Computed values

single copper adatom on Co(0001) whose surface layer is a quarter Zr by transition-state theory on r²SCAN+rVV10 with RPBE's prefactor (remark: not checked against measurements; the added element's arrangement is assumed) → per-path rate constant for hopping in the lowest-barrier direction at 25 °C 1.1 s⁻¹, per-path rate constant for hopping in the lowest-barrier direction at 100 °C 360 s⁻¹, per-path rate constant for hopping in the lowest-barrier direction at 250 °C 270000 s⁻¹, per-path rate constant for hopping in the lowest-barrier direction at 400 °C 1.1e+07 s⁻¹
Mo self-adatom on Mo(110) with 25 at.% Zr in the outermost layer by transition-state theory on r²SCAN+rVV10 (remark: not checked against measurements; the added element's arrangement is assumed) → per-path rate constant for hopping in the lowest-barrier direction at 25 °C 2.2e-19 s⁻¹, per-path rate constant for hopping in the lowest-barrier direction at 100 °C 4.8e-13 s⁻¹, per-path rate constant for hopping in the lowest-barrier direction at 250 °C 8.2e-06 s⁻¹, per-path rate constant for hopping in the lowest-barrier direction at 400 °C 0.084 s⁻¹
single molybdenum adatom on Cu(111) whose surface layer is a quarter Ge by transition-state theory on r²SCAN+rVV10 (remark: not checked against measurements; the added element's arrangement is assumed; only a scale, as the barrier is under 3 kT) → per-path rate constant for hopping in the lowest-barrier direction at 25 °C 1.4e+11 s⁻¹, per-path rate constant for hopping in the lowest-barrier direction at 100 °C 2.4e+11 s⁻¹, per-path rate constant for hopping in the lowest-barrier direction at 250 °C 4.5e+11 s⁻¹, per-path rate constant for hopping in the lowest-barrier direction at 400 °C 6.3e+11 s⁻¹
a single Ni adatom on W(100) by transition-state theory on PBEsol with r²SCAN+rVV10's prefactor (remark: the same calculation in r2SCAN+rVV10 missed its lab check on barriers) → per-path rate constant for hopping in the lowest-barrier direction at 25 °C 1e-08 s⁻¹, per-path rate constant for hopping in the lowest-barrier direction at 100 °C 0.00014 s⁻¹, per-path rate constant for hopping in the lowest-barrier direction at 250 °C 7.4 s⁻¹, per-path rate constant for hopping in the lowest-barrier direction at 400 °C 3100 s⁻¹
Ru adatom on a pseudomorphic monolayer of Ag on Ru(0001) by transition-state theory on PBEsol with r²SCAN+rVV10's prefactor (remark: not checked against measurements; the added element's arrangement is assumed; only a scale, as the barrier is under 3 kT) → per-path rate constant for hopping in the lowest-barrier direction at 25 °C 3.2e+11 s⁻¹, per-path rate constant for hopping in the lowest-barrier direction at 100 °C 4.4e+11 s⁻¹, per-path rate constant for hopping in the lowest-barrier direction at 250 °C 6.3e+11 s⁻¹, per-path rate constant for hopping in the lowest-barrier direction at 400 °C 7.6e+11 s⁻¹
single Ru atom adsorbed on Rh(111) at a biaxial strain of −3% by transition-state theory on r²SCAN+rVV10 with PBEsol's prefactor (remark: not checked against measurements; the slab's magnetism may be an artefact) → per-path rate constant for hopping in the lowest-barrier direction at 25 °C 3.2e+10 s⁻¹, per-path rate constant for hopping in the lowest-barrier direction at 100 °C 7.5e+10 s⁻¹
single Mo adatom on a coherently strained Pt bilayer on a substrate of Ir(111) by transition-state theory on PBEsol with r²SCAN+rVV10's prefactor (remark: not checked against measurements; functionals disagree on its spin; the added element's arrangement is assumed) → per-path rate constant for hopping in the lowest-barrier direction at 25 °C 7.7e+08 s⁻¹, per-path rate constant for hopping in the lowest-barrier direction at 100 °C 4e+09 s⁻¹, per-path rate constant for hopping in the lowest-barrier direction at 250 °C 2.5e+10 s⁻¹, per-path rate constant for hopping in the lowest-barrier direction at 400 °C 7.1e+10 s⁻¹